First-principles data

crystal, space group, case, functional, remark, result
MgLuAlO4, R3m, "(11-20) surface, 5.0 Å film", optB88-vdW, -, electron affinity 2.16 eV
RhTeBr, -, "substitutional S impurity at the Br site (SBr) in a sheet, site fraction 1/12", HISS, doubtful, VBM depth below vacuum 6.36 eV
AlIrNbLi, No. 216, -, r²SCAN, -, ΔH_f -0.75 eV per atom
(110) CsO surface, No. 64, 8.0 Å slab, GGA-PBEsol, -, electron affinity 0.86 eV
(11-20) Mo6Ta surface, No. 148, 17.6 Å slab, GGA-PBEsol, -, electron work function 4.35 eV
SnIn2Ni6Sb, No. 3, "substitutional Al impurity at the In site (AlIn) (site 2 of 2), site fraction 1/6", r²SCAN, -, mean density of states in a window of roughly ±0.4 eV centred on E_F 0.584 states/eV per atom
Li2MgTiO4, I-4m2, "(100) surface, 8.1 Å film", r²SCAN+D3(BJ)-ATM, -, electron affinity 2.49 eV
MoWTa2O11, No. 160, "free-standing 2D crystal, layer count 1", HSE, doubtful, electron affinity 5.73 eV